DFT results

r2SCAN-D4//ωB97X-D3(BJ) predicts that the gas-phase dissociative ionization e⁻ + SnOBr2 → SnOBr⁺ (rearranged) + Br + 2 e⁻ (remark: not checked against measurements) has a 0 K thermochemical threshold energy of 10.87 eV.

CCSD(T)//ωB97X-D3(BJ) gives the gas-phase ion-pair formation e⁻ + Al(nPr)Cl2 → AlCl2⁻ + nPr⁺ (rearranged) + e⁻ (remark: not checked against measurements) a 0 K thermochemical threshold energy of 8.33 eV.

B2GP-PLYP-D3(BJ)//ωB97X-D3(BJ) predicts that the gas-phase dissociative ionization e⁻ + Ti(OEt)3 → Ti(OEt)2⁺ + OEt + 2 e⁻ (remark: not checked against measurements; a structure keeps a stray imaginary mode) has a 0 K thermochemical threshold energy of 10.86 eV.

ωB97M-V//ωB97X-D3(BJ) predicts that the gas-phase dissociative ionization e⁻ + PH(iPr) → P(iPr) + H⁺ + 2 e⁻ (remark: not checked against measurements) has a 0 K thermochemical threshold energy of 16.72 eV.

ωB97M-V//ωB97X-D3(BJ) gives dissociative electron ionisation of isolated Mo(C6H6)(CO)3 (products: Mo(C6H6)(CO)2, CO⁺, 2 e⁻) (remark: not checked against measurements) a 0 K thermochemical threshold energy of 16.27 eV.

CCSD(T)//ωB97X-D3(BJ) predicts that gas-phase dissociative attachment (e + LaBr2(NH2) → NH2⁻ + LaBr2) (remark: not checked against measurements) has a 0 K thermochemical threshold energy of 3.55 eV.

ωB97M-V//ωB97X-D3(BJ) predicts that the gas-phase ion-pair formation e⁻ + AsH(NH2) → AsH⁺ + NH2⁻ + e⁻ (remark: not checked against measurements) has a 0 K thermochemical threshold energy of 11.52 eV.

B2GP-PLYP-D3(BJ)//ωB97X-D3(BJ) predicts that the gas-phase reaction e + W(PF3) → W⁺ + PF3 + 2e (remark: not checked against measurements; a ground state's spin is unsure) has a 0 K thermochemical threshold energy of 8.68 eV.

PBE0-D3(BJ)//ωB97X-D3(BJ) gives the gas-phase dissociative electron attachment e⁻ + Sn(OH)3 → Sn(OH)2 + OH⁻ (remark: not checked against measurements) a 0 K thermochemical threshold energy of 0.20 eV.

B2GP-PLYP-D3(BJ)//ωB97X-D3(BJ) predicts that the gas-phase dissociative ionization e⁻ + AlH2(OH2) → AlH2 + H2O⁺ + 2 e⁻ (remark: not checked against measurements) has a 0 K thermochemical threshold energy of 13.06 eV.

B2GP-PLYP-D3(BJ)//ωB97X-D3(BJ) gives the gas-phase dissociative electron attachment e⁻ + GaMe2Cl → GaMeCl⁻ + CH3 (remark: not checked against measurements) a 0 K thermochemical threshold energy of 1.32 eV.

r2SCAN-D4//ωB97X-D3(BJ) gives the gas-phase dissociative ionization e⁻ + Al(EtCp)Me2 → Al(EtCp)Me⁺ + CH3 + 2 e⁻ (remark: not checked against measurements) a 0 K thermochemical threshold energy of 7.99 eV.

PBE0-D3(BJ)//ωB97X-D3(BJ) gives the gas-phase dissociative ionization e⁻ + ZrF2Cl2 → ZrFCl2 + F⁺ + 2 e⁻ (remark: not checked against measurements) a 0 K thermochemical threshold energy of 23.86 eV.

CCSD(T)//ωB97X-D3(BJ) predicts that the gas-phase dissociative ionization e⁻ + YCl2(NHMe) → YCl(NHMe)⁺ + Cl + 2 e⁻ (remark: not checked against measurements) has a 0 K thermochemical threshold energy of 11.33 eV.

r2SCAN-D4//ωB97X-D3(BJ) predicts that the gas-phase dissociative ionization e⁻ + HfCp2Br → HfCpBr⁺ + Cp + 2 e⁻ (remark: not checked against measurements) has a 0 K thermochemical threshold energy of 10.91 eV.

r2SCAN-D4//ωB97X-D3(BJ) gives gas-phase negative ion formation via e⁻ + RuFCl → RuF + Cl⁻ (remark: not checked against measurements) a 0 K thermochemical threshold energy of 0.93 eV.

CCSD(T)//ωB97X-D3(BJ) gives the gas-phase dissociative ionization e⁻ + AsCl2(NEtMe) → AsCl2⁺ + NEtMe + 2 e⁻ (remark: not checked against measurements) a 0 K thermochemical threshold energy of 11.25 eV.

PBE0-D3(BJ)//ωB97X-D3(BJ) predicts that the gas-phase ion-pair formation e⁻ + Sb(NMe2) → Sb⁻ + NMe2⁺ + e⁻ (remark: not checked against measurements; a ground state's spin is unsure; the ion is taken intact, though it has a lower isomer) has a 0 K thermochemical threshold energy of 9.49 eV.

r2SCAN-D4//ωB97X-D3(BJ) predicts that the gas-phase dissociative ionization e⁻ + ZnH(iPr) → Zn(iPr)⁺ + H + 2 e⁻ (remark: not checked against measurements) has a 0 K thermochemical threshold energy of 9.97 eV.

PBE0-D3(BJ)//ωB97X-D3(BJ) gives dissociative ionization of gaseous PCl2Br into PClBr + Cl⁺ + 2 e⁻ by electron impact (remark: not checked against measurements) a 0 K thermochemical threshold energy of 16.18 eV.

ωB97M-V//ωB97X-D3(BJ) gives the gas-phase dissociative ionization e⁻ + C2F3Br → CFBrCF⁺ (rearranged) + F + 2 e⁻ (parent molecule: bromotrifluoroethylene) (remark: a ground state's spin is unsure) a 0 K thermochemical threshold energy of 14.88 eV.

r2SCAN-D4//ωB97X-D3(BJ) gives F atom elimination from CF3SF5 upon gas-phase electron capture to leave the SF4CF3⁻ anion (parent molecule: trifluoromethylsulfur pentafluoride) (remark: not checked against measurements) a 0 K thermochemical threshold energy of 0.14 eV.

ωB97M-V//ωB97X-D3(BJ) predicts that the gas-phase dissociative ionization e⁻ + SiEtF → SiEt + F⁺ + 2 e⁻ (remark: not checked against measurements) has a 0 K thermochemical threshold energy of 23.80 eV.

ωB97M-V//ωB97X-D3(BJ) gives the gas-phase ion-pair formation e⁻ + Zr(MeCp)Me → Zr(MeCp)⁺ + CH3⁻ + e⁻ (remark: not checked against measurements) a 0 K thermochemical threshold energy of 8.33 eV.